Calculated properties

According to r²SCAN with HSE06 band edges, a V_Ag center in AgZn₂AlSe₄ [I4̄2m] (in the growth regime where the defect forms most readily) (remark: further charges may be stable) has an energy of defect formation with the Fermi level at the gap centre of 0.11 eV. At the r²SCAN+rVV10 level, the (0001) surface of La₃ZnN [R3̄c] (terminated by half a plane of N, with La₃Zn beneath) shows a direction-averaged surface stress (tensile positive) of 0.7 N/m. According to r²SCAN with HSE06 band edges, a P_Si center in devitrite (Na₂Ca₃Si₆O₁₆) (most favourable growth environment for this defect, position 2i, (x, y, z) = (0.29, 0.92, 0.65)) has a charge-state +1 formation energy (E_F at the VB maximum) of -2.48 eV and a charge-state -1 formation energy (E_F at the VB maximum) of 7.48 eV. According to r²SCAN with HSE06 band edges, a Ba_Sr center in Ba₂SrWO₆ [C2/m] (remark: further charges may be stable) has a (0/+) thermodynamic transition level above the valence band edge of 1.16 eV and a donor ionization energy (0/+) of 3.14 eV. According to r²SCAN+rVV10 with HSE06 band edges, a Sb_Se center in příbramite (copper antimony diselenide) [Pnma] (4c site at fractional coordinates (0.12, 0.25, 0.32), growth optimized for forming this defect) has an energy of defect formation with the Fermi level at the gap centre of 0.62 eV. According to r²SCAN+rVV10 with HSE06 band edges, a N_Se center in Cd₃SeS₂ [Fdd2] (remark: further charges may be stable) has an acceptor ionization energy (-/0) of 0.46 eV and a (-/0) thermodynamic transition level below the conduction band edge of 1.43 eV. According to r²SCAN+rVV10, the Na–Sn exchange defect in Na₈SnSb₄ [Fd3̄m] (charge: 0) has an energy required to interchange two atoms on nearby lattice sites of 1.67 eV. At the r²SCAN level, the (100) surface of Gd₂Mo₂C₃ [C2/m] (terminated by half a plane of C, with Gd beneath) shows an outward relaxation of surface C atoms relative to the slab center of -0.29 Å. At the r²SCAN+U level, a disordered solid solution of Ca₀.₆₆₇Ni₀.₃₃₃Nb₂O₆ [Pbcn] shows an average magnitude of the local Ni spin moment (atomic spheres) of 1.72 μ_B. According to HSE06, the (Al_Hf + La_Hf) complex in monoclinic hafnium oxide [P2₁/c] (remark: the host may rearrange around Al_Hf–La_Hf(0)) has a complex binding energy for (Al_Hf-La_Hf)⁰ from Al_Hf⁰ + La_Hf⁰ (energy released on pairing) of 2.10 eV. According to r²SCAN, Ni₂GaO₄ [Fd3̄m] has a J_s of 0.51 T and an electron spin polarisation at ε_F of 100 %. At the r²SCAN level, the (001) surface of Fe₃CoAl₄ [P4/mmm] (Fe-terminated, with Al and Co beneath) shows a WF of 4.32 eV. At the r²SCAN level, the (101̄) surface of Ca₂MnNbO₆ [P2₁/c] (terminated by 2 O, with O beneath) shows a direction-averaged surface stress (tensile positive) of 1.8 N/m. At the r²SCAN+rVV10 level, the (101̄1) surface of Eu₂PI [R3̄m] (terminated by half a plane of I, with Eu beneath) shows a WF of 2.59 eV. According to r²SCAN with HSE06 band edges, an Al_Be center in ZnBeSe₂ [I4̄2d] has an emission FWHM at room temperature for hole capture in charge state -1 of 0.56 eV. According to r²SCAN, the (Al_C + O_C) complex in diamond (carbon) has a complex binding energy for (Al_C-O_C)⁺ from Al_C⁰ + O_C⁺ (energy released on pairing) of 4.38 eV, a complex binding energy for (Al_C-O_C)⁰ from Al_C⁻ + O_C⁺ (energy released on pairing) of 4.42 eV, a complex binding energy for (Al_C-O_C)⁻ from Al_C⁻ + O_C⁰ (energy released on pairing) of 3.40 eV and a complex binding energy for (Al_C-O_C)²⁻ from Al_C⁻ + O_C⁻ (energy released on pairing) of 3.03 eV.